First-principles data

Crystal & Space group & Functional & Result \\
\hline
CoNiGeSi & Pmm2 & PBE & ΔE$_{f}$ -0.29 eV atom⁻¹ \\
trigonal LiAlS$_{2}$ & P3m1 & PBE & frequency of the lowest Γ-point optical mode (negative values denote imaginary frequencies) 88.32 cm-1 \\